DFT-PBEsol run on 3-atom Bi cluster on β-Si₃N₄(101̄0) with 4.5 NH₂ and 4.5 NH per nm², lowest-lying isomer found, unreacted with the support (remark: the same calculation in r2SCAN+rVV10 missed its lab check; may include a change of the surface itself) finished: energy to remove one atom from the cluster as an isolated adatom = 2.63 eV
rev-vdW-DF2 run on a 4-atom Ti cluster on bare Si(100), with buckled dimers (p(2×2)), lowest form found, unreacted with the surface (remark: the same calculation in r2SCAN+rVV10 missed its lab check; may include a change of the surface itself; an atom lies within the surface; the intact adatom is only metastable; a much lower form may have been missed; rests on an intact structure that is metastable against reacting with the surface; the flat form isn't level) finished: energy to remove one atom from the cluster as an isolated adatom = 0.50 eV
r2SCAN+rVV10 run on Al4 cluster adsorbed on monolayer MoTe₂, lowest-lying isomer found, unreacted with the support (remark: this method missed its lab check; the program warned about an electronic state) finished: energy to remove one atom from the cluster as an isolated adatom = 1.46 eV